- RbNiAsCl6 in P312, No. 149: r2SCAN+U+rVV10 me* (∥ ab) 23 m₀, electron effective mass along [001] 24 m₀